{"formula": "CaW3O9", "sg": "P21/m", "xc": "r²SCAN+U", "mean atoms-in-molecules (AIM) basin volume for Ca [Å3]": 12.0, "mean atoms-in-molecules (AIM) basin volume for W [Å3]": 9.4, "mean atoms-in-molecules (AIM) basin volume for O [Å3]": 13.6}
{"formula": "CsAlTe₃", "sg": "P2₁/c", "xc": "r²SCAN+rVV10", "shortest Al–Te distance [Å]": 2.61, "shortest Cs–Te distance [Å]": 3.84}